First-principles data

Calculations on WO3(001) (P4/nmm)/CaO2(001) (I4/mmm) with r2SCAN+rVV10 yield an interface separation energy of 0.262 J m-2, a closest atomic contact across the interface of 2.49 angstrom and a potential step due to the interface dipole of 1.10 eV. With r2SCAN+rVV10, we obtain for Hf3Te2(001) (I4/mmm)/LaMg3(100) (Fm-3m) an interface separation energy of 1.18 J m-2, a closest atomic contact across the interface of 3.34 angstrom and a contact potential difference Φ(Hf3Te2) − Φ(LaMg3) of 1.00 eV.